Computed values

DFT-r2SCAN predicts that a neutral Zn-on-Ag antisite (ZnAg) (14-fold site) in LaAg9Zn3 [P-1] (26-atom cell) has a mean outward shift of the defect site's first shell of neighbours of -0.018 Å and a largest shift of a host atom of 0.148 Å. DFT-r2SCAN predicts that a neutral Pt-site vacancy (VPt) in Ta6PtSn [Pm-3] (32-atom cell) has a mean outward shift of the defect site's first shell of neighbours of -0.054 Å and a largest shift of a host atom of 0.072 Å. DFT-r2SCAN gives a neutral Pd-on-Pt antisite (site 1 of 4) in Pt9Pd2Au [P4/mmm] (24-atom cell) a mean outward shift of the defect site's first shell of neighbours of 0.004 Å and a largest shift of a host atom of 0.025 Å. DFT-r2SCAN gives a neutral Ge-site vacancy (VGe) in FeNi6Ge [P4/mmm] (32-atom cell) a mean outward shift of the defect site's first shell of neighbours of -0.035 Å and a largest shift of a host atom of 0.039 Å. DFT-r2SCAN gives a neutral Sc vacancy in Sc2IrCu [P4/mmm] (32-atom cell) a mean outward shift of the defect site's first shell of neighbours of 0.082 Å and a largest shift of a host atom of 0.184 Å. DFT-r2SCAN predicts that a neutral Ni-site vacancy (VNi) in NiCuAl4 [P-3m1] (24-atom cell) (remark: doubtful: the result may have an error that comes from the set-up or the analysis) has a mean outward shift of the defect site's first shell of neighbours of -0.051 Å. DFT-r2SCAN gives a neutral N-site vacancy (VN) in Ac2NOCl [P3m1] (30-atom cell) a mean outward shift of the defect site's first shell of neighbours of 0.096 Å and a largest shift of a host atom of 0.115 Å. DFT-r2SCAN gives a neutral S-site vacancy (VS) (site 3 of 4) in Cd5ZnS4Te2 [P3m1] (36-atom cell) a mean outward shift of the defect site's first shell of neighbours of -0.381 Å and a largest shift of a host atom of 0.454 Å. DFT-r2SCAN predicts that a neutral Hg-site vacancy (VHg) in Cd2HgO3 [Cm] (30-atom cell) has a mean outward shift of the defect site's first shell of neighbours of 0.236 Å and a largest shift of a host atom of 0.262 Å. DFT-r2SCAN gives a neutral Sr-site vacancy (VSr) in Sr2CaLaIr [P4/mmm] (30-atom cell) a mean outward shift of the defect site's first shell of neighbours of -1.104 Å and a largest shift of a host atom of 1.616 Å. rVV10 gives a neutral Ga-site vacancy (VGa) in In3GaSe4 [R3m] (32-atom cell) a mean outward shift of the defect site's first shell of neighbours of -0.514 Å and a largest shift of a host atom of 1.191 Å. DFT-r2SCAN predicts that a neutral Ga-on-Al antisite (site 1 of 2) in GaAl5P6 [P31m] (36-atom cell) has a mean outward shift of the defect site's first shell of neighbours of 0.000 Å and a largest shift of a host atom of 0.005 Å.